Simulation summary

bare W(110), reaction HfCp(NMe2)3 → C11H22HfN3* + H* (by C-H scission; HfCp(NMe2)3 = (cyclopentadienyl)tris(dimethylamido)hafnium) at a full inhibitor layer of C6H6 (bound by C6H6 → C6H5* + ½ H2; 2.7 per nm²), less one molecule per cell,, 1.48 nm² cell, gas at 10 Pa | transition-state theory on r²SCAN+rVV10 (remark: not checked against measurements; assumes that the H is carried off; with estimated vibrations) | log10 of the net rate per site in s⁻¹, ignoring competing reactions (150 °C) -4.0 | log10 of the net rate per site in s⁻¹, ignoring competing reactions (250 °C) -0.7 | log10 of the net rate per site in s⁻¹, ignoring competing reactions (350 °C) 0.0
clean Ru(0001), reaction Hf(NMe2)4 → C8H23HfN4* + H* (by C-H scission; Hf(NMe2)4 = tetrakis(dimethylamido)hafnium) at a full inhibitor layer of 1-hexyne (bound by BuCCH → C6H9* + ½ H2; 6.3 per nm²), 1.57 nm² slab cell, gas phase at 10 Pa | transition-state theory on rev-vdW-DF2//r²SCAN+rVV10 (remark: not checked against measurements; a surface atom is drawn up, over an unknown barrier; from a constrained structure, not a true saddle; the final products' energy is unknown; with estimated vibrations) | log10 of the net rate per site in s⁻¹, ignoring competing reactions (150 °C) -78.5 | log10 of the net rate per site in s⁻¹, ignoring competing reactions (250 °C) -64.8 | log10 of the net rate per site in s⁻¹, ignoring competing reactions (350 °C) -55.4
a-Si3N4 with 4.3 NH2/nm² and 4.3 NH/nm², reaction MeSH → SMe* + H* (by S-H scission, opening one of the surface's Si-N bonds; MeSH = methanethiol), 1.16 nm² slab cell, gas phase at 10 Pa | transition-state theory on r²SCAN+rVV10 (remark: this method missed its lab check on sticking probabilities; its edge-sharing tetrahedra may be unusually reactive; one patch of a glass that a learned potential made; the product can fall back, so it assumes a further step that takes 1 s; the slab has a lower form; with estimated vibrations) | log10 of the net rate per site in s⁻¹, ignoring competing reactions (150 °C) -6.3 | log10 of the net rate per site in s⁻¹, ignoring competing reactions (250 °C) -7.4 | log10 of the net rate per site in s⁻¹, ignoring competing reactions (350 °C) -8.2 | log10 of the net rate per site in s⁻¹, ignoring competing reactions (450 °C) -8.7
amorphous HfO2 with 6.7 OH per nm², reaction O-H* + MoCl5 → O-MoCl4* + HCl at a full inhibitor layer of acetic acid (bound by AcOH + OH* → C2H3O2* + H2O; 6.7 per nm²), less one molecule per cell,, 1.19 nm² cell, gas at 10 Pa | transition-state theory on r²SCAN+rVV10 (remark: not checked against measurements; a surface atom is drawn up, over an unknown barrier; from a constrained structure, not a true saddle; one patch of a glass that a learned potential made; other bonds change too; with estimated vibrations) | log10 of the net rate per site in s⁻¹, ignoring competing reactions (250 °C) -16.3 | log10 of the net rate per site in s⁻¹, ignoring competing reactions (400 °C) -13.1 | log10 of the net rate per site in s⁻¹, ignoring competing reactions (550 °C) -11.0
methylated amorphous SiO2 (a model of SiOCH), with 2.8 Si-CH3 and 1.4 OH per nm², reaction hexyne → C6H10(CH3)* (in which the surface's Si-C bond parts, with what it took from the surface in brackets; hexyne = 3-hexyne), 1.45 nm² cell, gas at 10 Pa | transition-state theory on HSE06-D3(BJ)//r²SCAN+rVV10 (remark: r2SCAN+rVV10 missed its lab check on sticking probabilities; one patch of a glass that a learned potential made; the slab may have a lower form; with estimated vibrations) | log10 of the net rate per site in s⁻¹, ignoring competing reactions (150 °C) -35.0 | log10 of the net rate per site in s⁻¹, ignoring competing reactions (250 °C) -28.5 | log10 of the net rate per site in s⁻¹, ignoring competing reactions (350 °C) -24.1 | log10 of the net rate per site in s⁻¹, ignoring competing reactions (450 °C) -20.8
bare Cu(111), reaction BuPO3H2 → O2P(OH)Bu* + H* (by O-H scission; BuPO3H2 = butylphosphonic acid), 1.48 nm² cell, gas at 10 Pa | transition-state theory on optB88-vdW//r²SCAN+rVV10 (remark: r2SCAN+rVV10 missed its lab check on sticking probabilities; assumes that the H is carried off) | log10 of the net rate per site in s⁻¹, ignoring competing reactions (150 °C) 4.3 | log10 of the net rate per site in s⁻¹, ignoring competing reactions (250 °C) 3.9 | log10 of the net rate per site in s⁻¹, ignoring competing reactions (350 °C) 3.3 | log10 of the net rate per site in s⁻¹, ignoring competing reactions (450 °C) 2.7
amorphous Al2O3 with 7.2 OH per nm², reaction EtOH → OEt* + H* (by O-H scission; EtOH = ethanol), 1.11 nm² cell, gas at 10 Pa | transition-state theory on r²SCAN+rVV10 (remark: this method missed its lab check on sticking probabilities; one patch of a glass that a learned potential made; the product can fall back, so it assumes a further step that takes 1 s; the product is barely a minimum; the slab has a lower form; with estimated vibrations) | log10 of the net rate per site in s⁻¹, ignoring competing reactions (150 °C) -6.5 | log10 of the net rate per site in s⁻¹, ignoring competing reactions (250 °C) -7.6 | log10 of the net rate per site in s⁻¹, ignoring competing reactions (350 °C) -8.6 | log10 of the net rate per site in s⁻¹, ignoring competing reactions (450 °C) -9.2
bare (100) face of TiN, reaction RuCp2 → C10H9Ru* + H* (by C-H scission, on the surface's metal atoms; RuCp2 = bis(cyclopentadienyl)ruthenium) at a full inhibitor layer of acetic acid (bound by AcOH → C2H3O2* + ½ H2; 5.6 per nm²), 1.78 nm² slab cell, gas phase at 10 Pa | transition-state theory on optB88-vdW//r²SCAN+rVV10 (remark: not checked against measurements; from a constrained structure, not a true saddle; the final products' energy is unknown; with estimated vibrations) | log10 of the net rate per site in s⁻¹, ignoring competing reactions (150 °C) -50.2 | log10 of the net rate per site in s⁻¹, ignoring competing reactions (250 °C) -40.5 | log10 of the net rate per site in s⁻¹, ignoring competing reactions (350 °C) -33.9